Within DFT-r2SCAN, Pb deposited on ZnO(10-10) is found to have an interface energy of 0.94 J/m².
SrVO3 deposited on Si(001) was studied in DFT-r2SCAN, where its interface energy equals -1.84 J/m².
Within DFT-r2SCAN, TiTe deposited on ZnO(000-1) is found to have an interface energy of -4.00 J/m².
Within DFT-r2SCAN, Mg deposited on 3C-SiC(110) is found to have an interface energy of 1.58 J/m².
Within DFT-r2SCAN, YNi deposited on 6H-SiC(0001) is found to have an interface energy of 1.14 J/m².
RhTe deposited on AlN(0001) was studied in DFT-r2SCAN, where its interface energy equals 1.86 J/m².
V deposited on InAlAs2(001) was studied in DFT-r2SCAN, where its interface energy equals 0.27 J/m².
Within DFT-r2SCAN, TaNi3 deposited on 6H-SiC(000-1) is found to have an interface energy of 1.40 J/m².
Mg deposited on H-terminated diamond(001) was studied in DFT-r2SCAN, where its interface energy equals 0.79 J/m².
Within DFT-r2SCAN, Hf2Si deposited on Ga2AsP(001) is found to have an interface energy of 0.40 J/m².
Within DFT-r2SCAN, ZrSi2 deposited on ZnO(10-10) is found to have an interface energy of -1.79 J/m².
Ho deposited on AlGaSb2(001) was studied in DFT-r2SCAN, where its interface energy equals -2.29 J/m².
Within DFT-r2SCAN, OsB2 deposited on α-Ga2O3(11-20) is found to have an interface energy of 2.03 J/m².
Hf5Si3 deposited on Si(001), with segregated S was studied in DFT-r2SCAN, where its interface energy equals 0.68 J/m².
Within DFT-r2SCAN, Er5Ga3 deposited on AlN(0001) is found to have an interface energy of 1.28 J/m².
Al on Ge(111) was studied in DFT-r2SCAN, where its interface energy equals 0.82 J/m².
PtGe2 deposited on InGaAs2(110) was studied in DFT-r2SCAN, where its interface energy equals 0.51 J/m².
VH2 deposited on InGaAs2(001) was studied in DFT-r2SCAN, where its interface energy equals 1.19 J/m².
Within DFT-r2SCAN, NiGe deposited on GaAs(110) is found to have an interface energy of 1.18 J/m².
Within DFT-r2SCAN, Ir2Si deposited on SiGe(110) is found to have an interface energy of -0.03 J/m².
Cr3Si on Si(001), with segregated Cl was studied in DFT-r2SCAN, where its interface energy equals 1.72 J/m².
Al on F-terminated diamond(111) was studied in DFT-r2SCAN, where its interface energy equals -4.82 J/m².
V2C deposited on Ge(111) was studied in DFT-r2SCAN, where its interface energy equals 1.44 J/m².
LaPd3 on CdSe(0001) was studied in DFT-r2SCAN, where its interface energy equals -0.16 J/m².
Within DFT-r2SCAN, W deposited on diamond(111) is found to have an interface energy of 3.85 J/m².
Within DFT-r2SCAN, PtZn deposited on AlGaN2(0001) is found to have an interface energy of 1.41 J/m².
CaAl2 deposited on 6H-SiC(0001) was studied in DFT-r2SCAN, where its interface energy equals 1.41 J/m².
ZrCr2 deposited on CdTe(001) was studied in DFT-r2SCAN, where its interface energy equals 0.38 J/m².
Within DFT-r2SCAN, PtSi deposited on BeTe(110) is found to have an interface energy of 1.09 J/m².
TiPt3 deposited on Ga2AsP(001) was studied in DFT-r2SCAN, where its interface energy equals 0.59 J/m².
Within DFT-r2SCAN, Ti2AlC deposited on AlSb(001) is found to have an interface energy of 0.96 J/m².
MoIr deposited on O-terminated diamond(001) was studied in DFT-r2SCAN, where its interface energy equals -0.28 J/m².